With r²SCAN, we obtain for the ytterbium iridium antimonide YbIrSb [Pnma] an Yb-projected spin moment magnitude from a calculation with spin-orbit coupling of 0.19 Bohr magnetons and a net spin moment μS from a spin-orbit calculation of 0.19 μB per formula unit.
With r²SCAN, we obtain for Co2Yb2SiC [Immm] an Yb-projected spin moment magnitude from a calculation with spin-orbit coupling of 0.17 Bohr magnetons and a Co-projected spin moment magnitude from a calculation with spin-orbit coupling of 0.44 Bohr magnetons.
With r2SCAN+U+rVV10, we obtain for the potassium plutonium vanadium chloride KPuVCl6 [P-31c] a Pu-projected spin moment magnitude from a calculation with spin-orbit coupling of 4.57 Bohr magnetons, a V-projected spin moment magnitude from a calculation with spin-orbit coupling of 2.49 Bohr magnetons and a net spin moment μS from a spin-orbit calculation of 7.85 μB per formula unit.
With r2SCAN+U, we obtain for LiRaVF6 [C2] a V-projected spin moment magnitude from a calculation with spin-orbit coupling of 1.53 Bohr magnetons and a net spin moment μS from a spin-orbit calculation of 2.00 μB per formula unit.
With r²SCAN, we obtain for the radium copper tungsten oxide Ra2CuWO6 [I4/mmm] a Cu-projected spin moment magnitude from a calculation with spin-orbit coupling of 0.66 Bohr magnetons.
Calculations on Mn3Au4 intermetallic [I4/mmm] with r²SCAN yield a Mn-projected spin moment magnitude from a calculation with spin-orbit coupling of 4.10 Bohr magnetons.
Calculations on the barium gallium plutonium sulfide Ba2GaPuS5 [Cmc2_1] with r2SCAN+rVV10 yield a Pu-projected spin moment magnitude from a calculation with spin-orbit coupling of 4.45 Bohr magnetons.
With r²SCAN, we obtain for NaLi4Pa3Se8 [R-3m] a Pa-projected spin moment magnitude from a calculation with spin-orbit coupling of 1.01 Bohr magnetons and a net spin moment μS from a spin-orbit calculation of 3.77 μB per formula unit.